Computed values

Within r²SCAN+rVV10, BiSnNa₂ in P4/mmm is found to have a reflectance difference between polarizations at 1550 nm of 33 points.

TlB₄N₄ in P2/m was studied in r²SCAN+rVV10, where its reflectance difference between polarizations at 1550 nm equals 91 points.